{"compound": "hafnium tin oxide HfSnO4", "space_group": "Cmmm", "system": "ε_[010] = -0.5%, uniaxial", "method": "DFT-PBE", "maximum first-shell bond length around oxygen [Å]": 2.098, "mean strain normal to the load axis [%]": 0.054}
{"compound": "Ta2SbVO10", "space_group": "Pm", "system": "pressure: 10 GPa", "method": "DFT (LDA)", "maximum first-shell bond length around oxygen [Å]": 2.144, "relative change in volume ΔV/V_0 [%]": -4.554}
{"compound": "GeSi2O6", "space_group": "C222", "system": "ε_[010] = +1.5%, uniaxial", "method": "DFT-PBE", "maximum first-shell bond length around oxygen [Å]": 1.761, "mean strain normal to the load axis [%]": -0.488}
{"compound": "PVO4", "space_group": "Cmmm", "system": "(001) plane strained biaxially by +2.4%", "method": "DFT-PBEsol", "maximum first-shell bond length around oxygen [Å]": 1.744, "strain component in the direction normal to (001) [%]": -1.496}
{"compound": "monoclinic zirconia", "system": "(001) plane strained biaxially by +0.75%", "method": "DFT-PBE", "maximum first-shell bond length around oxygen [Å]": 2.306, "strain component in the direction normal to (001) [%]": -0.670}
{"compound": "Sr3HfTi2O9", "space_group": "Cmmm", "method": "DFT-PBEsol", "maximum first-shell bond length around oxygen [Å]": 2.048}
{"compound": "titanium orthosilicate", "space_group": "P2", "system": "ε_[010] = -0.8%, uniaxial", "method": "DFT-PBEsol", "maximum first-shell bond length around oxygen [Å]": 1.813, "mean strain normal to the load axis [%]": 0.025}
{"compound": "hafnium zirconium oxide Hf3ZrO8", "space_group": "Amm2", "system": "(001) plane strained biaxially by +1.5%", "method": "DFT-PBE", "maximum first-shell bond length around oxygen [Å]": 2.093, "strain component in the direction normal to (001) [%]": -0.556}
{"compound": "MgSnO2", "space_group": "Imma", "system": "+1.5% uniaxial strain along [010]", "method": "PBE+D3(BJ)", "maximum first-shell bond length around oxygen [Å]": 2.230, "mean strain normal to the load axis [%]": -0.439}
{"compound": "SnGeSi2O8", "space_group": "C2", "system": "-3% biaxial strain in the (001) plane", "method": "DFT-PBE", "maximum first-shell bond length around oxygen [Å]": 1.758, "strain component in the direction normal to (001) [%]": 0.947}
{"compound": "gallium aluminum oxide GaAlO3", "space_group": "Cm", "system": "(001) plane strained biaxially by -1%", "method": "DFT-PBE", "maximum first-shell bond length around oxygen [Å]": 2.060, "strain component in the direction normal to (001) [%]": 0.578}
{"compound": "hafnium titanate", "space_group": "Cm", "system": "ε_[010] = -2%, uniaxial", "method": "DFT-PBE", "maximum first-shell bond length around oxygen [Å]": 2.355, "mean strain normal to the load axis [%]": 0.563}
{"compound": "SnGeO4", "space_group": "Cmmm", "system": "(001) plane strained biaxially by +1.5%", "method": "DFT-PBEsol", "maximum first-shell bond length around oxygen [Å]": 2.116, "strain component in the direction normal to (001) [%]": -0.986}
{"compound": "Li2TeO3", "space_group": "Cc", "system": "+1% biaxial strain in the (100) plane", "method": "DFT (LDA)", "maximum first-shell bond length around oxygen [Å]": 2.252, "strain component in the direction normal to (100) [%]": -0.749}
{"compound": "NaH2As3O9", "space_group": "P-1", "system": "(001) plane strained biaxially by -1%", "method": "DFT-PBEsol", "maximum first-shell bond length around oxygen [Å]": 1.857, "strain component in the direction normal to (001) [%]": 0.891}
{"compound": "sodium ferrate(V)", "space_group": "Pmn21", "system": "(001) plane strained biaxially by -0.8%", "method": "DFT (LDA)", "maximum first-shell bond length around oxygen [Å]": 1.734, "strain component in the direction normal to (001) [%]": 0.710}
{"compound": "HfO2", "space_group": "Pca21", "system": "+0.75% biaxial strain in the (001) plane", "method": "DFT-PBE", "maximum first-shell bond length around oxygen [Å]": 2.298, "strain component in the direction normal to (001) [%]": -0.410}
{"compound": "BaLaGaO4", "space_group": "I4mm", "method": "DFT-PBE", "remark": "doubtful", "maximum first-shell bond length around oxygen [Å]": 2.419}
{"compound": "zirconium titanate", "space_group": "P21/m", "system": "(100) plane strained biaxially by +0.75%", "method": "DFT-PBE", "maximum first-shell bond length around oxygen [Å]": 2.148, "strain component in the direction normal to (100) [%]": -0.376}
{"compound": "titanium niobium vanadium oxide Ti2NbVO8", "space_group": "Pmmm", "method": "DFT-PBEsol", "maximum first-shell bond length around oxygen [Å]": 1.997}
{"compound": "GeSiN2O", "space_group": "Cm", "system": "ε_[010] = +3%, uniaxial", "method": "DFT-PBE", "maximum first-shell bond length around oxygen [Å]": 1.786, "mean strain normal to the load axis [%]": -0.727}
{"compound": "TiGeSiO6", "space_group": "P2", "system": "-2.4% uniaxial strain along [001]", "method": "DFT-r2SCAN", "maximum first-shell bond length around oxygen [Å]": 1.805, "mean strain normal to the load axis [%]": 0.873}
{"compound": "Ti3SiO8", "space_group": "C2/m", "system": "-2% biaxial strain in the (001) plane", "method": "DFT-PBEsol", "maximum first-shell bond length around oxygen [Å]": 1.981, "strain component in the direction normal to (001) [%]": 2.278}
{"compound": "indium gallium oxide InGa3O6", "space_group": "Cm", "system": "ε_[100] = -2%, uniaxial", "method": "DFT-PBE", "maximum first-shell bond length around oxygen [Å]": 2.224, "mean strain normal to the load axis [%]": 0.584}
{"compound": "zinc nickel oxide ZnNi2O4", "space_group": "Imma", "system": "ε_[100] = -0.75%, uniaxial", "method": "DFT-PBEsol", "maximum first-shell bond length around oxygen [Å]": 1.989, "mean strain normal to the load axis [%]": 0.260}
{"compound": "lanthanum lutetium tantalum oxide LaLuTa2O8", "space_group": "C2", "system": "(100) plane strained biaxially by -3.6%", "method": "DFT-PBEsol", "maximum first-shell bond length around oxygen [Å]": 1.956, "strain component in the direction normal to (100) [%]": 2.899}
{"compound": "GeSiO4", "space_group": "Cmmm", "system": "ε_[100] = +1%, uniaxial", "method": "DFT-PBE", "maximum first-shell bond length around oxygen [Å]": 1.961, "mean strain normal to the load axis [%]": -0.109}
{"compound": "MgZnO2", "space_group": "Cm", "system": "+2% biaxial strain in the (010) plane", "method": "DFT-PBEsol", "maximum first-shell bond length around oxygen [Å]": 2.005, "strain component in the direction normal to (010) [%]": -1.976}
{"compound": "disilicon dinitride oxide", "space_group": "Cmc21", "system": "(010) plane strained biaxially by -3%", "method": "DFT-PBE", "maximum first-shell bond length around oxygen [Å]": 1.628, "strain component in the direction normal to (010) [%]": 1.346}
{"compound": "calcium manganese oxide Ca3MnO4", "space_group": "C2/m", "system": "(010) plane strained biaxially by +0.5%", "method": "DFT-PBEsol", "maximum first-shell bond length around oxygen [Å]": 2.408, "strain component in the direction normal to (010) [%]": -0.341}
{"compound": "magnesium cobalt oxide MgCoO2", "space_group": "Pmc21", "system": "(001) plane strained biaxially by -2.25%", "method": "DFT-PBEsol", "maximum first-shell bond length around oxygen [Å]": 1.975, "strain component in the direction normal to (001) [%]": 2.486}
{"compound": "O'3-sodium nickel oxide", "system": "(001) plane strained biaxially by -1.2%", "method": "DFT-r2SCAN", "maximum first-shell bond length around oxygen [Å]": 1.892, "strain component in the direction normal to (001) [%]": 0.769}